First-principles data

gas-phase dissociation SbMe2(NEtMe)⁺ → SbMe(NEtMe)⁺ + CH3 by ωB97M-V//ωB97X-D3(BJ) (remark: not checked against measurements) => E_diss at 0 K 1.63 eV
the gas-phase dissociation AlCl(NiPr2)⁺ → AlCl + NiPr2⁺ (rearranged) by ωB97M-V//ωB97X-D3(BJ) (remark: not checked against measurements) => E_diss at 0 K 0.17 eV
gas-phase dissociation Co(CO)2(NO)(PMe3)⁻ → Co(CO)2(PMe3)⁻ + NO by ωB97M-V//ωB97X-D3(BJ) (remark: not checked against measurements; the double hybrid and the other functionals disagree; spin-contaminated) => E_diss at 0 K 1.79 eV
the gas-phase dissociation Y(NMe2)2(OH)⁺ → Y(NMe2)(OH)⁺ + NMe2 by ωB97M-V//ωB97X-D3(BJ) (remark: not checked against measurements) => E_diss at 0 K 1.90 eV
gas-phase dissociation CoCp(vtms)⁺ → Co(vtms) + Cp⁺, vtms: vinyltrimethylsilane by ωB97M-V//ωB97X-D3(BJ) (remark: not checked against measurements; a ground state's spin is unsure; spin-contaminated) => E_diss at 0 K 5.92 eV
the gas-phase dissociation Fe(acac)3⁻ → Fe(acac)2⁻ + acac, acac: acetylacetonato by ωB97M-V//ωB97X-D3(BJ) (remark: not checked against measurements; spin-contaminated) => E_diss at 0 K 3.98 eV
gas-phase dissociation La(NHMe)3⁻ → La(NHMe)2⁻ + NHMe by ωB97M-V//ωB97X-D3(BJ) (remark: not checked against measurements) => E_diss at 0 K 3.18 eV
gas-phase dissociation YEt2(OH)⁺ (rearranged) → YEt(OH) + C2H5⁺ by ωB97M-V//ωB97X-D3(BJ) (remark: not checked against measurements) => E_diss at 0 K 3.71 eV
gas-phase dissociation Ni(OH)(dmamp)⁻ → Ni(dmamp) + OH⁻, dmamp: 1-dimethylamino-2-methyl-2-propoxo by ωB97M-V//ωB97X-D3(BJ) (remark: not checked against measurements) => E_diss at 0 K 3.05 eV
gas-phase dissociation MnCp(C2Me2)(CO)⁺ → MnCp(C2Me2) + CO⁺, C2Me2: 2-butyne by ωB97M-V//ωB97X-D3(BJ) (remark: not checked against measurements; a ground state's spin is unsure) => E_diss at 0 K 8.24 eV
the gas-phase dissociation CrCpF⁻ → CrCp + F⁻ by ωB97M-V//ωB97X-D3(BJ) (remark: not checked against measurements) => E_diss at 0 K 3.15 eV
the gas-phase dissociation Cr(CO)5(OH2)⁻ (in loosely held pieces) → Cr(CO)5⁻ + H2O by ωB97M-V//ωB97X-D3(BJ) (remark: not checked against measurements) => E_diss at 0 K 0.29 eV
the gas-phase dissociation Y(NH2)(OEt)2⁻ → Y(NH2)(OEt) + OEt⁻ by ωB97M-V//ωB97X-D3(BJ) (remark: not checked against measurements) => E_diss at 0 K 3.56 eV
gas-phase dissociation V(NtBu)H3⁻ → VH3 + NtBu⁻ by ωB97M-V//ωB97X-D3(BJ) (remark: not checked against measurements; unsure, as CCSD(T) disagrees; the double hybrid and the other functionals disagree) => E_diss at 0 K 5.42 eV
gas-phase dissociation PtCpMe3⁺ → PtMe3 + Cp⁺ by ωB97M-V//ωB97X-D3(BJ) (remark: not checked against measurements) => E_diss at 0 K 3.84 eV
gas-phase dissociation Cr(CO)4(SMe2)⁺ → Cr(CO)4⁺ + Me2S by ωB97M-V//ωB97X-D3(BJ) (remark: not checked against measurements; far from the other functionals; the double hybrid and the other functionals disagree; a ground state's spin is unsure) => E_diss at 0 K 1.03 eV
gas-phase dissociation Hf(NH2)(NMe2)3⁺ → Hf(NH2)(NMe2)2 + NMe2⁺ (rearranged) by ωB97M-V//ωB97X-D3(BJ) (remark: not checked against measurements) => E_diss at 0 K 2.86 eV
gas-phase dissociation MnCp(CO)2(CNMe)⁻ → Mn(CO)2(CNMe) + Cp⁻, CNMe: methyl isocyanide by ωB97M-V//ωB97X-D3(BJ) (remark: not checked against measurements; the double hybrid and the other functionals disagree; the ion is at best metastable; a dipole-bound anion wouldn't show in this basis) => E_diss at 0 K 2.37 eV
the gas-phase dissociation Mg(tBu)2⁻ → Mg(tBu) + tBu⁻ by ωB97M-V//ωB97X-D3(BJ) (remark: not checked against measurements) => E_diss at 0 K 2.43 eV
the gas-phase dissociation La(OH)(OiPr)2⁻ → La(OH)(OiPr)⁻ + OiPr by ωB97M-V//ωB97X-D3(BJ) (remark: not checked against measurements) => E_diss at 0 K 4.46 eV
the gas-phase dissociation MnCp(CO)2(NH3)⁻ (in loosely held pieces) → MnCp(CO)2⁻ + NH3 by ωB97M-V//ωB97X-D3(BJ) (remark: not checked against measurements; the double hybrid and the other functionals disagree) => E_diss at 0 K 0.26 eV
gas-phase dissociation MgCp(SMe)⁺ → MgCp + SMe⁺ (rearranged) by ωB97M-V//ωB97X-D3(BJ) (remark: not checked against measurements) => E_diss at 0 K 3.12 eV
the gas-phase dissociation YCl2(NHtBu)⁻ → YCl2 + NHtBu⁻ by ωB97M-V//ωB97X-D3(BJ) (remark: not checked against measurements) => E_diss at 0 K 4.33 eV
the gas-phase dissociation P(NEtMe)2(OH)⁺ → P(NEtMe)2 + OH⁺ by ωB97M-V//ωB97X-D3(BJ) (remark: not checked against measurements) => E_diss at 0 K 9.98 eV
gas-phase dissociation PMe2(NiPr2)⁺ → PMe(NiPr2) + CH3⁺ by ωB97M-V//ωB97X-D3(BJ) (remark: not checked against measurements) => E_diss at 0 K 5.74 eV
the gas-phase dissociation Sn(allyl)Cl3⁺ → SnCl3⁺ + allyl by ωB97M-V//ωB97X-D3(BJ) (remark: not checked against measurements) => E_diss at 0 K 1.87 eV
gas-phase dissociation Sc(vinyl)3⁺ (rearranged) → Sc(vinyl)2⁺ + C2H3 by ωB97M-V//ωB97X-D3(BJ) (remark: not checked against measurements) => E_diss at 0 K 3.75 eV
the gas-phase dissociation SnCpMe3⁻ (rearranged) → SnCpMe2⁻ + CH3 by ωB97M-V//ωB97X-D3(BJ) (remark: not checked against measurements) => E_diss at 0 K 0.85 eV
gas-phase dissociation Te(NEt2)(OH)⁺ → Te(NEt2)⁺ + OH by ωB97M-V//ωB97X-D3(BJ) (remark: not checked against measurements; a ground state's spin is unsure; spin-contaminated; the ion is at best metastable) => E_diss at 0 K 2.68 eV
gas-phase dissociation LaEt3⁻ → LaEt2 + C2H5⁻ by ωB97M-V//ωB97X-D3(BJ) (remark: not checked against measurements) => E_diss at 0 K 3.13 eV
the gas-phase dissociation SbCl2(NEt2)⁻ → SbCl(NEt2)⁻ + Cl by ωB97M-V//ωB97X-D3(BJ) (remark: not checked against measurements) => E_diss at 0 K 3.42 eV
gas-phase dissociation Sc(NH2)(OEt)2⁺ → Sc(NH2)(OEt)⁺ + OEt by ωB97M-V//ωB97X-D3(BJ) (remark: not checked against measurements; a structure keeps a stray imaginary mode) => E_diss at 0 K 2.37 eV